With r2SCAN+rVV10, we obtain for Tl$_2$CuPdCl$_6$ (space group P2$_1$/m, No. 11) a density of 5.11 g/cm³, an energy above competing phases of 30 meV/atom and a cohesive energy of 3.05 eV/atom. With DFT-PBE, we obtain for PdTaTe$_5$ (space group Cmcm, No. 63) a density of 7.29 g/cm³, an energy above competing phases of -25 meV/atom, a cohesive energy of 3.76 eV/atom and a states at Fermi level of 0.27 per eV per atom.